compound	space group	system	functional	remark	result
zinc-blende GeSi	F-43m	Ta on Ge's site, ordered model, charge -1, 2 unpaired electrons	r2SCAN	-	distance from Ta to Si (the 4 nearest Si) 2.49 Å; stretching force constant between Ta and Si (the 4 nearest Si) 10.0 eV/Å²
β-silicon carbide	-	Ta_C center, q = +1, Ta displaced from the lattice site after relaxation	HSE06	from a small supercell, whose images affect the defect strongly	distance from Ta to Si (the 3 nearest Si among the neighbors of Ta and of its starting site) 2.29 Å; stretching force constant between Ta and Si (the 3 nearest Si among the neighbors of Ta and of its starting site) 19.7 eV/Å²; distance from Ta to C (the 3 nearest C among the neighbors of Ta and of its starting site) 2.36 Å; stretching force constant between Ta and C (the 3 nearest C among the neighbors of Ta and of its starting site) 5.5 eV/Å²; distance from Ta to Si (the 4th nearest Si among the neighbors of Ta and of its starting site) 2.68 Å; stretching force constant between Ta and Si (the 4th nearest Si among the neighbors of Ta and of its starting site) 5.3 eV/Å²